Calculated properties

ScTe [P63/mmc], compare: structure; BEEF-vdW against the same structure relaxed again; energy above the lower-energy structure in the trial report (BEEF-vdW) 19 meV atom⁻¹